Calculations on the etch step (*O)SiF3 + HF(g) + H2O(g) → *OH + H2O(g) + SiF4(g) (HF breaking the last Si-O back bond, with H2O as the proton's relay; once the site has reacted with 2 HF) on amorphous SiO₂ surface bearing 1.4 free OH groups per square nanometer (four-coordinate Si site, Si-F = 1.56/1.57/1.58 Å and Si-O = 1.59 Å in the initial state, 1.59 Å bond dissociates, 1.45 nm² periodic cell) with RPBE//r2SCAN+rVV10 (remark: r2SCAN+rVV10 missed its lab check on barriers; one patch of a glass that a learned potential made; one site of one small amorphous model; the surface is metastable, as it has a lower form) yield an activation energy from the adsorbed state of 0.58 eV, a TS energy relative to isolated reactants of 0.18 eV, a reverse activation energy relative to the adsorbed products of 0.59 eV and a maximum energy increase from any state to any later state along the reaction path, counting desorption of 0.58 eV.
Calculations on a Mg substitutional on Hf neighboring an In substitutional on Hf in m-HfO₂ (ground-state structure at each charge state q) with DD-r2SCAN (remark: the pair may not be bound; its two charges lie on unlike sites or axes; not checked against measurements) yield an E(−/3−) - E_VBM of 2.12 eV, a pressure derivative of the (-1/-3) level position above the valence-band maximum of 14 meV/GPa and a rate of change with pressure of EC − ET for the (-1/-3) level of -6 meV/GPa.